Computed values

F in place of one Si atom in the top plane of the Si/Ti-terminated C54-TiSi2(131) surface, axes a < b < c, F relaxes off the site by rev-vdW-DF2 => signed vertical distance of F above the clean slab's top atoms 1.02 Å, off-site relaxation distance of fluorine 1.95 Å, r(F–nearest Ti) 2.01 Å, net charge on fluorine (Bader partitioning) -0.74 e, maximal displacement magnitude among host atoms 0.17 Å
tetragonal MoSi2(110) surface (Mo/Si-terminated) containing one F-on-Si point defect at a depth of 2.3 Å by rev-vdW-DF2 => signed vertical distance of F above the clean slab's top atoms -1.98 Å, off-site relaxation distance of fluorine 0.48 Å, r(F–nearest Mo) 2.26 Å, r(F–nearest Si) 2.56 Å, net charge on fluorine (Bader partitioning) -0.77 e, maximal displacement magnitude among host atoms 0.44 Å
the transition state for diffusion of F into the Si-terminated CoSi2(111) surface, 2.0 F atoms/nm², between its most stable site up to 2.58 Å deep and that 2.58 to 5.16 Å deep by rev-vdW-DF2 => signed vertical distance of F above the clean slab's top atoms -2.86 Å, r(F–nearest Si) 1.72 Å, r(F–nearest Co) 1.96 Å, net charge on fluorine (Bader partitioning) -0.92 e
single F-for-Ru substitution 1.3 Å under the terminating Al plane of RuAl(100), fluorine relaxes away from the ideal site by rev-vdW-DF2 (remark: metastable, as the impurity lies over 1 eV lower away from the site) => signed vertical distance of F above the clean slab's top atoms -2.08 Å, off-site relaxation distance of fluorine 1.01 Å, r(F–nearest Al) 2.00 Å, r(F–nearest Ru) 2.37 Å, net charge on fluorine (Bader partitioning) -0.95 e, maximal displacement magnitude among host atoms 0.14 Å